DFT results

* Y3PdCu2Al3 in P-62m: DFT (r2SCAN) zz component of the Y electric-field-gradient tensor in its principal axis system 0.34 ×10²¹ V/m², (V_xx − V_yy)/V_zz at the Y site 0.45, zz component of the Pd electric-field-gradient tensor in its principal axis system -4.11 ×10²¹ V/m², (V_xx − V_yy)/V_zz at the Pd site 0.00, Pd quadrupolar coupling constant C_Q (absolute value) 65.6 MHz, highest ν_NQR(Pd) 19.7 MHz
* AcNiReO6 in P312: hybrid DFT (HSE06) calculated minimum direct band gap 2.37 eV, calculated E_gap with SO coupling 2.29 eV
* CeHgF6 in Fm-3m: hybrid DFT (HSE06) calculated minimum direct band gap 4.20 eV, calculated E_gap with SO coupling 3.93 eV, calculated minimum direct band gap with spin-orbit coupling 3.93 eV
* PbPdUO6 in P-31c: DFT (r2SCAN) calculated E_gap 1.4 eV
* CaMnOS in P6_3mc: r²SCAN shifted to the HSE06 gap refractive index at 589 nm (E ⊥ c) 2.26, index of refraction for c-polarized light (589 nm) 2.12
* NaAu(IO3)4 in P1: r²SCAN shifted to the HSE06 gap n(589 nm) at 9° from the a axis 2.00, refractive index at 589 nm for light polarized at 26° to b 2.16, refractive index at 589 nm at 17° to the c axis 2.23
* Ca3Cu2O4Cl2 in I4/mmm: DFT (r2SCAN) pressure derivative of the band gap -2.3 meV/GPa, calculated band gap volume deformation potential 0.11 eV, calculated a_V (lowest direct gap) 0.19 eV, volume scaling exponent of the magnetic moment 0.12, bulk modulus (K) 48.5 GPa
* Tl2TbHoSe4 in P2/m: r²SCAN+rVV10 nearest-neighbour Ho–Se distance 2.85 Å, nearest-neighbour Tb–Se distance 2.87 Å, nearest-neighbour Tl–Se distance 3.28 Å
* Cs2Ag2BaI6 in C2/m: r²SCAN+rVV10 mean atoms-in-molecules (AIM) basin volume for Cs 43.8 Å^3, mean atoms-in-molecules (AIM) basin volume for Ag 24.9 Å^3, mean atoms-in-molecules (AIM) basin volume for Ba 29.4 Å^3, mean atoms-in-molecules (AIM) basin volume for I 56.4 Å^3
* SrCo2Zn9 in I4_1/amd: DFT (r2SCAN) E_form -0.1 eV per atom
* PaPtCu in P63/mmc: DFT (r2SCAN) optical absorption per unit volume of a small spherical particle in water between 400 and 700 nm 11 μm²/μm³, optical absorption per unit volume of a small spherical particle in water between 700 and 1350 nm 4.0 μm²/μm³
* TaVIr2Si2 in Pm, 193Ir Mössbauer effect: DFT (r2SCAN) mean isomer shift δ with respect to metallic iridium 1.70 mm/s